First-principles data

PBEsol on HSE06 geometries run on rock-salt MgO, N replacing O next to Na replacing Mg, charge -1, spin 1/2, about C4v symmetry, nucleus: Na with 5 O at 2.19 to 2.22 Å and 1 N at 2.21 Å, part of the defect, 2.21 Å from the atom with the most spin (remark: the isotropic part lacks core polarization) finished: isotropic part of the sodium-23 hyperfine tensor = 22.6 MHz, anisotropic ²³Na hyperfine constant b (A∥ = a + 2b) = 10.0 MHz